Calculated properties

## AuBiO2, (001)-oriented film, thickness ≈ 12 Å, indices referred to the ordered cell
PBEsol results
lattice constant a: 3.626 Å
lattice constant b: 6.399 Å
mean distance to the nearest neighbour: 2.053 Å
height between the outermost atoms: 9.507 Å

## YZrMo4 (F-43m), hafnium at the zirconium position, 1 in every 4 substituted
HSE06 results
density of states within about 0.4 eV of the Fermi level: 0.722 states/eV per atom

## tetragonal TlS (I4/mcm), (101) surface, 10.2 Å film
PET-OMAD-S (machine-learned potential) results
surface energy: 0.32 J/m2

## LaAu2ZnGa2 (P-3m1)
r2SCAN+SOC results
formation energy: -0.59 eV/atom

## (110)-oriented MgAg2Zn surface (Fm-3m), 9.0 Å thick film
PBEsol results
calculated band gap: 0.00 eV

## Rh2ZnB (P21/m), neutral boron monovacancy, 32 atoms per supercell, pure elements as reference
PBEsol results
formation energy: 1.92 eV

## La4PtPd3 (Pmm2)
PBEsol results
volume: 24.5 Å³/atom

## (010)-oriented Ag2Al surface (Cm), 4.4 Å thick film
PBEsol results
density of states within about 0.2 eV of the Fermi level: 0.455 states/eV per atom

## (10-10)-oriented WTiC2 surface (P31m), 14.8 Å thick film
TM results
work function: 5.01 eV

## Mg3RhAg2, (101)-oriented film, around 9 Å in thickness, indices relative to the ordered structure's axes, outermost Ag exchanged for Zn
PBEsol results
remark: doubtful
density of states within about 0.2 eV of the Fermi level: 0.412 states/eV per atom

## MoIr2Al (P4/mmm), (110) surface, 8.0 Å film
r2SCAN results
density of states within about 0.2 eV of the Fermi level: 0.687 states/eV per atom

## MgZrRhGa (F-43m)
HSE06 results
density of states within about 0.4 eV of the Fermi level: 0.356 states/eV per atom

## Lu3Ni2PdPb3 (P-62m)
SevenNet-l3i5 (machine-learned potential) results
elastic constant C44: 30.47 GPa
highest zone-centre vibration of the computed cell: 166.2 cm⁻¹
energy of mixing from LuNiPb and LuPdPb in the P-62m structure: 28.90 meV/atom
Poisson's ratio (Hill average): 0.384
longitudinal speed of sound in a polycrystal: 3.040 km/s
transverse speed of sound in a polycrystal: 1.319 km/s

## SrCuMnGe2 (I-4m2), (100) surface, 6.3 Å film
r2SCAN results
calculated band gap: 0.00 eV

## Nb3S4 (P63/m), rhodium at the niobium position, 1 in every 12 substituted
r2SCAN results
substitution energy: 2.35 eV

## Mg5PbGe6O18 (P1), pair in the middle configuration
HSE06 results
shortest distance between the two Pb atoms: 4.907 Å

## CuCdAlS3 (Cm)
PBEsol results
calculated smallest direct gap: 0.717 eV

## (110)-oriented VInF3 surface (C2/m), 11.1 Å thick film
vdW-DF results
remark: doubtful: it includes the strain energy of another functional's geometry
surface energy: 0.24 J/m2

## Y4InS2 (P21/m), neutral yttrium monovacancy (4-fold site), 28 atoms per supercell, pure elements as reference
r2SCAN results
formation energy: 2.32 eV

## In3Al2GaAs3Sb3 (P31m)
GAM results
calculated band gap: 0.00 eV

## h-TiAl2, molybdenum at the aluminum position (site 1 of 3), 1 in every 24 substituted
r2SCAN+rVV10 results
density of states within about 0.4 eV of the Fermi level: 0.484 states/eV per atom

## Y2NiF8 (C2/m)
PBEsol results
shear modulus (Hill average): 39.35 GPa
Young's modulus (Hill average): 103.7 GPa
largest spin moment on one atom: 1.677 μB
Poisson's ratio (Hill average): 0.317
longitudinal speed of sound in a polycrystal: 5.670 km/s
transverse speed of sound in a polycrystal: 2.933 km/s

## ZrMo2N3 (P63/mcm)
WC results
density of states within about 0.4 eV of the Fermi level: 0.460 states/eV per atom

## ilmenite CdSnO3, tellurium at the tin position, 1 in every 8 substituted
r2SCAN results
lattice constant a: 5.517 Å
lattice constant c: 14.98 Å
mean distance from the doped site to its 6 nearest neighbours: 2.160 Å
change in volume per atom: 1.227 %